First-principles data

[DFT-r2SCAN] bare silicon (100) with p(2×2) dimer buckling, one impact of a neutral 25 eV Br atom, normal incidence, aimed 0.1 Å from the topmost Si atom, impact parameters 0.10 Å to top-layer Si and 1.82 Å to Si lying 1.4 Å below the top, slab temperature 0 K (remark: not checked against measurements; not converged with the k-mesh; one trajectory, not a mean): net energy change after the Br impact: relaxed slab with the Br plus whatever left it at rest, minus pristine slab plus free Br = 2.33 eV
[r2SCAN+rVV10 on r2SCAN geometries] fluorinated monoclinic HfO2(-111) with 18.3 × 10¹⁴ F atoms/cm², one impact of a neutral 5 eV O atom, normal incidence aimed 1.14 Å from F and 1.30 Å from Hf, these being 1.0 Å above and 0.5 Å below the top respectively, slab at 0 K (remark: not checked against measurements; one trajectory, not a mean): net energy change after the O impact: relaxed slab with the O plus whatever left it at rest, minus pristine slab plus free O = -1.32 eV
[DFT-r2SCAN] pristine tungsten (110) surface, one impact of a neutral 75 eV Ar atom, normal incidence, aimed 0.1 Å from the topmost W atom, impact parameters 0.10 Å to top-layer W and 1.48 Å to W lying 2.1 Å below the top, slab temperature 0 K (remark: not checked against measurements; a longer run might end differently; one trajectory, not a mean): post-impact energy of the relaxed slab and all species leaving it, kinetic energy excluded, with respect to the original slab and the isolated projectile = 4.73 eV
[r2SCAN+rVV10 on r2SCAN geometries] F- and NH-containing amorphous Si3N4 after atomic rearrangement, one impact of a neutral 5 eV O atom, incident along the surface normal, on a trajectory passing 1.77 Å from the H atom 0.7 Å above the top and 1.30 Å from the N atom at the top, substrate at 0 K (remark: not checked against measurements; one trajectory, not a mean; a learned potential made the glass): net energy change after the O impact: relaxed slab with the O plus whatever left it at rest, minus pristine slab plus free O = -1.13 eV
[RPBE on r2SCAN geometries] α-quartz SiO2(0001) with 9.7 geminal silanols per nm², after adding 2.8 HCl per nm², one impact of a neutral 25 eV Ar atom, incident along the normal, on a line that passes 1.88 Å from Cl 2.1 Å above the top and 0.48 Å from H 0.6 Å above the top, slab at 0 K (remark: not checked against measurements; one trajectory, not a mean; too near zero to tell its sign): post-impact energy of the relaxed slab and all species leaving it, kinetic energy excluded, with respect to the original slab and the isolated projectile = -0.01 eV
[DFT-r2SCAN] GaN(0001) with an Cl to top-Ga ratio of 3:4, one impact of a neutral 25 eV Ar atom, perpendicular impact 0.1 Å from the topmost atom (Cl), trajectory 0.13 Å from Cl at +2.1 Å relative to the top and 0.40 Å from Ga at the top, substrate T = 0 K (remark: not checked against measurements; one trajectory, not a mean; too near zero to tell its sign): post-impact energy of the relaxed slab and all species leaving it, kinetic energy excluded, with respect to the original slab and the isolated projectile = 0.01 eV